Formula	Case	Method	Hole effective mass mh* harmonically averaged over directions [m₀]	Energy difference ΔE with respect to the unstrained lattice [meV/atom]	Mean in-plane normal stress in the tension-positive convention [GPa]
cubic boron nitride	-2% biaxial strain in the (110) plane	WC	0.525	16.06	-22.20